According to PET-MAD-S 1.6 (machine-learned potential), GaZn2Rh4Ti (P4/mmm) has a volume of 14 Å³ per atom.